Computed values

When the reaction CH3C(O)OOH + GeH2(OH)(SiH3) → CH3COOH + GeH2(OH)(OSiH3) in aqueous solution (un-ionized molecules at 1 M in pure water, without explicit solvation) is calculated with ωB97M-V/C-PCM//B3LYP-D4 (remark: checked against only a few measurements), the Gibbs energy of reaction at 25 °C is -450.5 kJ/mol.
When H3PO4 + Ge(OH)3(SGeH3) → P(O)(OH)2(OGe(OH)3) + SH(GeH3) in water (un-ionized molecules at 1 M in pure water, without explicit solvation) is calculated with r2SCAN-D4/SMD//B3LYP-D4 (remark: checked against only a few measurements), the Gibbs energy of reaction at 25 °C is 9.9 kJ/mol.
We ran r2SCAN-D4/SMD//B3LYP-D4 on the reaction SiF(OSiH3)3 + NH3 → SiF(NH2)(OSiH3)2 + SiH3(OH) in aqueous solution (un-ionized molecules at 1 M in pure water, without explicit solvation) (remark: checked against only a few measurements) and found that its Gibbs energy of reaction at 25 °C is 45.3 kJ/mol.
When the reaction HF + Si(OH)3(SiH2OH) → SiH3(OH) + SiF(OH)3 in aqueous solution (un-ionized molecules at 1 M in pure water, without explicit solvation) is calculated with ωB97M-V/SMD//B3LYP-D4 (remark: checked against only a few measurements; the continuum hydrates HF too weakly), the Gibbs energy of reaction at 25 °C is -173.0 kJ/mol and the electronic energy of reaction is -163.9 kJ/mol.
When the aqueous reaction H2SO4 + Ga(OH)2(AsH2)(H2O) → S(O)2(OH)(OGa(OH)2(H2O)) + AsH3 (undissociated molecules at 1 mol/L in pure water, no explicit solvent) is calculated with DLPNO-CCSD(T)/CBS//B3LYP-D4 plus ωB97M-V/SMD solvation (remark: checked against only a few measurements), the Gibbs energy of reaction at 25 °C is -53.2 kJ/mol.
We ran PBE0-D3(BJ)/SMD//B3LYP-D4 on the aqueous transformation of the reactants H2O and Ga(OH)2(NHGa(OH)2(H2O))(H2O) into the products Ga(OH)2(NH2)(H2O) and Ga(OH)3(H2O) (un-ionized molecules at 1 M in pure water, without explicit solvation) (remark: checked against only a few measurements) and found that its Gibbs energy of reaction at 25 °C is -6.6 kJ/mol.
We ran DLPNO-CCSD(T)/CBS//B3LYP-D4 plus ωB97M-V/SMD solvation on the aqueous reaction CH3COOH + Si(OH)3(OAl(OH)2(H2O)) → Al(OH)2(OC(O)(CH3))(H2O) + Si(OH)4 (undissociated molecules at 1 mol/L in pure water, no explicit solvent) (remark: checked against only a few measurements) and found that its Gibbs energy of reaction at 25 °C is 9.9 kJ/mol.
When the aqueous reaction CH3C(O)OOH + H14Si9 (SMILES [SiH2]1[SiH]2[SiH2][SiH]3[SiH2][SiH]1[SiH2][SiH]3[SiH2]2) → CH3COOH + H14OSi9 (SMILES O1[SiH2][SiH]2[SiH2][SiH]3[SiH2][SiH]1[SiH]([SiH2]2)[SiH2]3) (un-ionized molecules at 1 M in pure water, without explicit solvation) is calculated with ωB97M-V/C-PCM//B3LYP-D4 (remark: checked against only a few measurements), the Gibbs energy of reaction at 25 °C is -475.2 kJ/mol.
When the reaction CH3C(O)OOH + GeHF2(SiH3) → CH3COOH + GeF2(OH)(SiH3) in aqueous solution (un-ionized molecules at 1 M in pure water, without explicit solvation) is calculated with LC-ωPBE-D3(BJ)/SMD//B3LYP-D4 (remark: checked against only a few measurements), the Gibbs energy of reaction at 25 °C is -386.3 kJ/mol.
When the reaction S(O)2(OH)(OOH) + SiH2(SiH3)2 → H2SO4 + SiH(OH)(SiH3)2 in aqueous solution (un-ionized molecules at 1 M in pure water, without explicit solvation) is calculated with PBE0-D3(BJ)/SMD//B3LYP-D4 (remark: checked against only a few measurements), the Gibbs energy of reaction at 25 °C is -415.0 kJ/mol.
We ran DLPNO-CCSD(T)/CBS//B3LYP-D4 plus ωB97M-V/SMD solvation on SiF(OSiH3)3 + H3PO4 → SiF(OSiH3)2(OP(O)(OH)2) + SiH3(OH) in water (un-ionized molecules at 1 M in pure water, without explicit solvation) (remark: checked against only a few measurements) and found that its Gibbs energy of reaction at 25 °C is 17.0 kJ/mol.
When H2O + SiF3(OAs(OH)2) → As(OH)3 + SiF3(OH) (in water) (un-ionized molecules at 1 M in pure water, without explicit solvation) is calculated with ωB97M-V/C-PCM//B3LYP-D4 (remark: checked against only a few measurements), the Gibbs energy of reaction at 25 °C is -5.2 kJ/mol.
We ran LC-ωPBE-D3(BJ)/SMD//B3LYP-D4 on the reaction HCl + Ge(OH)3(OGeF3) → GeF3Cl + Ge(OH)4 in aqueous solution (un-ionized molecules at 1 M in pure water, without explicit solvation) (remark: checked against only a few measurements) and found that its Gibbs energy of reaction at 25 °C is -19.0 kJ/mol.
We ran ωB97M-V/SMD//B3LYP-D4 on the reaction H2O2 + GeH2F(SiH3) → H2O + GeHF(OH)(SiH3) in aqueous solution (un-ionized molecules at 1 M in pure water, without explicit solvation) (remark: checked against only a few measurements) and found that its Gibbs energy of reaction at 25 °C is -377.6 kJ/mol and its electronic energy of reaction is -393.0 kJ/mol.
We ran r2SCAN-D4/SMD//B3LYP-D4 on Si(OH)(CH3)2(OSiH3) + H3PO4 → Si(OH)(CH3)2(OP(O)(OH)2) + SiH3(OH) in water (un-ionized molecules at 1 M in pure water, without explicit solvation) (remark: checked against only a few measurements) and found that its Gibbs energy of reaction at 25 °C is 5.1 kJ/mol.
When the reaction H2O + Si2H6 → SiH3(OH) + SiH4 in aqueous solution (un-ionized molecules at 1 M in pure water, without explicit solvation) is calculated with ωB97M-V/SMD//B3LYP-D4 (remark: checked against only a few measurements), the Gibbs energy of reaction at 25 °C is -83.8 kJ/mol and the electronic energy of reaction is -70.2 kJ/mol.
We ran ωB97M-V/SMD//B3LYP-D4 on the aqueous reaction H2SO4 + Si(OH)3(OSiF(OH)2) → SiF(OH)2(OS(O)2(OH)) + Si(OH)4 (un-ionized molecules at 1 M in pure water, without explicit solvation) (remark: checked against only a few measurements) and found that its Gibbs energy of reaction at 25 °C is 27.6 kJ/mol and its electronic energy of reaction is 28.4 kJ/mol.
When the reaction H2O2 + SiH2(OH)(SiH2OH) → H2O + SiH2(OH)(OSiH2OH) in aqueous solution (un-ionized molecules at 1 M in pure water, without explicit solvation) is calculated with ωB97M-V/C-PCM//B3LYP-D4 (remark: checked against only a few measurements), the Gibbs energy of reaction at 25 °C is -573.0 kJ/mol.
When the reaction CH3C(O)OOH + SiH(GeH3)3 → CH3COOH + SiH(GeH3)2(OGeH3) in aqueous solution (un-ionized molecules at 1 M in pure water, without explicit solvation) is calculated with r2SCAN-D4/SMD//B3LYP-D4 (remark: checked against only a few measurements), the Gibbs energy of reaction at 25 °C is -391.7 kJ/mol.
We ran DLPNO-CCSD(T)/CBS//B3LYP-D4 plus ωB97M-V/SMD solvation on the aqueous reaction CH3COOH + In(OH)2(OIn(OH)2(H2O))(H2O) → In(OH)2(OC(O)(CH3))(H2O) + In(OH)3(H2O) (undissociated molecules at 1 mol/L in pure water, no explicit solvent) (remark: checked against only a few measurements) and found that its Gibbs energy of reaction at 25 °C is 9.0 kJ/mol.
When HF + Si(OH)2(NH2)(N(SiH3)2) → SiF(OH)2(NH2) + SiH3(NHSiH3) (in water) (un-ionized molecules at 1 M in pure water, without explicit solvation) is calculated with LC-ωPBE-D3(BJ)/SMD//B3LYP-D4 (remark: checked against only a few measurements; the continuum hydrates HF too weakly), the Gibbs energy of reaction at 25 °C is -72.1 kJ/mol.
When the aqueous reaction H2O2 + H12Si6 (SMILES [SiH2]1[SiH2][SiH2][SiH2][SiH2][SiH2]1) → H2O + H12OSi6 (SMILES O1[SiH2][SiH2][SiH2][SiH2][SiH2][SiH2]1) (un-ionized molecules at 1 M in pure water, without explicit solvation) is calculated with PBE0-D3(BJ)/SMD//B3LYP-D4 (remark: checked against only a few measurements), the Gibbs energy of reaction at 25 °C is -450.8 kJ/mol.
When the aqueous reaction H2O2 + SiH(OH)3 → H2O + Si(OH)4 (undissociated molecules at 1 mol/L in pure water, no explicit solvent) is calculated with ωB97M-V/C-PCM//B3LYP-D4 (remark: checked against only a few measurements), the Gibbs energy of reaction at 25 °C is -443.3 kJ/mol.
When the reaction H2O + SiF(OH)2(NHSiH3) → SiH3(NH2) + SiF(OH)3 in aqueous solution (un-ionized molecules at 1 M in pure water, without explicit solvation) is calculated with DLPNO-CCSD(T)/CBS//B3LYP-D4 plus ωB97M-V/SMD solvation (remark: checked against only a few measurements), the Gibbs energy of reaction at 25 °C is -34.9 kJ/mol.